compound, system, method, remark, result
the reaction (CH3)3CNH2* → (CH3)3CNH* + H* on Mo(110) precovered with 10.7 NH per nm², 1.12 nm² cell, rev-vdW-DF2, this method missed its lab check on clean surfaces' barriers, "reaction barrier measured from the adsorbed reactant 1.15 eV; TS energy vs. gas-phase reactant 0.53 eV; ETS(covered) − ETS(clean), both relative to the gas phase 1.19 eV"
reaction Ru(dmpd)2* → Ru(dmpd)* + dmpd* on Ru(10-15) precovered with 5.9 O per nm², "1.69 nm² cell, dmpd: 2,4-dimethylpentadienyl", rev-vdW-DF2, "this method missed its lab check on clean surfaces' barriers; the layer rearranges into a higher form than its reference, and a lower one may exist; the search may have missed a lower arrangement of the layer; only an estimate, as no saddle converged; DFT didn't follow the whole path", reaction barrier measured from the adsorbed reactant 0.64 eV; TS energy vs. gas-phase reactant -2.12 eV